At the DFT (r2SCAN) level, Lu2RuRh (Fm-3m) shows a CIE L* of 71, a CIELAB a* of 9, a colour coordinate b* of 9 and a chroma C* of 13.
At the DFT (r2SCAN) level, LaScAu4 (P4/mmm) shows a ⟨q_Bader⟩(La) of 1.57 e, a ⟨q_Bader⟩(Sc) of 1.71 e and a ⟨q_Bader⟩(Au) of -0.82 e.
According to r2SCAN+rVV10, Cs4IrO4 (I4/m) has a conduction-band effective mass parallel to the ab plane of 16 mₑ and an electron m* (∥ c) of 12 mₑ.
At the r2SCAN+rVV10 level, La2PTe (R3m) shows a formation energy of -1.9 eV atom⁻¹.